Simulation summary

formula	symmetry	system	theory	remark	result
H2 on Si0.5Ge0.5(100)-(2×1):H, one H on every dimer atom	-	0.82 intact molecules per nm²	r²SCAN+rVV10	has an imaginary mode, so may not be a minimum; one random arrangement of the alloy	minimum non-bonding separation of adsorbate H from surface Ge 3.23 Å; largest change in H–H bond distance upon adsorption 0.003 Å
B2 YIn	-	structure optimized with r2SCAN	r²SCAN + Boltzmann transport with a constant relaxation time	this method missed its lab check on Hall coefficients for a constant mean free path	ordinary RH at 295 K (low-field limit, negative if electron-like) -11.8 ×10⁻¹⁰ m³/C
Al3Ti	I4/mmm	Ru on Al's site, the 2b Al site, D022 structure	DFT-PBEsol	not checked against measurements	E_f − E_f,min for Ru sites, Al-rich limit bounded by zero native defect formation energy 3.03 eV; E_f − E_f,min for Ru sites, Ti-rich limit bounded by zero native defect formation energy 0.64 eV; defect formation energy relative to the lowest-energy Ru site, with chemical potentials halfway between their extremes 1.78 eV
clean beta-phase Ga2O3(010) substrate after ClF3 adsorption	-	0.73 intact molecules per nm²	r²SCAN+rVV10	not checked against measurements; the surface is metastable, as it has a lower form; at best metastable, as a reacted form is lower in r2SCAN+rVV10	adsorbate binding energy Eb (more negative = stronger binding) -1.34 eV
gas-phase reaction Bi(NMe2)3 + HF → BiF(NMe2)2 + HNMe2	-	-	r²SCAN-D4//PBE0-D3(BJ)	not checked against measurements; the saddle lies below the separated products; the reactants first form a complex; the barrier from the reactants' complex may be much higher	enthalpy of activation at 298 K (one step, relative to separated reactants) -75.6 kJ/mol
W(110) with 25% of its top-layer atoms replaced by Sn	-	-	r²SCAN+rVV10	the added element's arrangement is assumed	workfunction 4.54 eV
two-atom system of uncharged Zn and Pt in free space	-	screened-to-unscreened ratio of the internuclear potential, for the lowest state found	scalar-relativistic r²SCAN	not checked against measurements; lacks spin-orbit coupling, which matters here	screening function of the repulsive pair potential at 1.6 Å 0.000414; screening function of the repulsive pair potential at 1.8 Å 8.7e-05; screening function of the repulsive pair potential at 2 Å -5.52e-05; screening function of the repulsive pair potential at 2.2 Å -0.000104
Sb in place of one Pt atom 1.0 Å below the Si-terminated PtSi(011) surface	-	axes b < a < c, Sb relaxes off the site	r²SCAN+rVV10 on rescaled rev-vdW-DF2 geometries	the same calculation in rev-vdW-DF2 missed its lab check on pure metals; reference state: metastable, as a structure with a displaced host atom lies lower	E_segr from a like site at 4.0 Å depth to this site (negative if exothermic) -3.26 eV
clean C54 TiSi2(001) surface	-	Cl atom (bonded to Si; Cl-Si 2.05 Å; one of 2 alike) of intact adsorbed Si2Cl6, surface coverage 0.64 nm⁻²	r²SCAN ΔSCF on r²SCAN+rVV10 geometries	not checked against measurements; the thin slab distorts; the surface is metastable, as it has a lower form; partly dissociated, with a bond stretched by over 18%; at best metastable, as a reacted form is lower; a bond of the surface opens	ΔBE_initial(Cl 2p3/2) vs. Cl bonded to Si in Si2Cl6(g), with Φ of the adsorbate-free surface added -0.99 eV
cyclo[CH2CH2CH2CHCHCH]* on Rh(111)	-	-	rev-vdW-DF2	-	q_ads (Bader) -0.04 e; adsorption-induced work function change at a coverage of one adsorbate per 1.01 nm² -1.04 eV; highest-frequency harmonic mode of the adsorbate 2994 cm⁻¹
the gas-phase dissociative electron attachment e⁻ + BF3(thf) → BF2(thf) + F⁻	-	thf: tetrahydrofuran	PBE0-D3(BJ)//ωB97X-D3(BJ)	not checked against measurements	0 K thermochemical threshold energy 4.00 eV
the gas-phase reaction Ta(NtBu)(NEt2)3 + NH3 → Ta(NtBu)(NH2)(NEt2)2 + HNEt2	-	-	ωB97M-V//PBE0-D3(BJ)	not checked against measurements; the barrier from the reactants' complex may be much higher	enthalpy of activation at 298 K (one step, relative to separated reactants) 32.3 kJ/mol; single-step Gibbs energy of the transition state relative to separated reactants at 298 K and 1 bar 86 kJ/mol; single-step Gibbs energy of the transition state relative to separated reactants at 500 K and 1 bar 120 kJ/mol; single-step Gibbs energy of the transition state relative to separated reactants at 700 K and 1 bar 153 kJ/mol